First-principles data

When LiNbVF6 in P42nm is calculated with r2SCAN+rVV10, the magnetic moment is 0.00 Bohr magnetons per atom.
We ran r2SCAN meta-GGA on anhydrous magnesium perchlorate in R-3 and found that its magnetic moment is 0.00 Bohr magnetons per atom.
We ran r2SCAN meta-GGA on RbCdCl3 in P4/mbm and found that its magnetic moment is 0.00 Bohr magnetons per atom.
We ran r2SCAN+U on NiReF6 in R-3 and found that its magnetic moment is 0.12 Bohr magnetons per atom.
When Mn2GeSe4 in P-42m is calculated with DFT (PBE), the magnetic moment is 0.00 Bohr magnetons per atom.
We ran r2SCAN meta-GGA on Ba3CrS5 in P63/mcm and found that its magnetic moment is 0.03 Bohr magnetons per atom.
We ran r2SCAN+rVV10 on CsCaBi in P-62m and found that its magnetic moment is 0.00 Bohr magnetons per atom.
We ran r2SCAN+rVV10 on SnBrCl in Pmc21 and found that its magnetic moment is 0.00 Bohr magnetons per atom.
When Cs2ZnSiS4 in Imm2 is calculated with HSE06 hybrid DFT, the magnetic moment is 0.00 Bohr magnetons per atom.
We ran DFT (PBE) on LaU2Te6 in Immm and found that its magnetic moment is 0.00 Bohr magnetons per atom.
We ran r2SCAN meta-GGA on HfIrPtSn in P63/mmc and found that its magnetic moment is 0.00 Bohr magnetons per atom.
We ran r2SCAN meta-GGA on Sr2CaNbN3 in Cmcm and found that its magnetic moment is 0.00 Bohr magnetons per atom.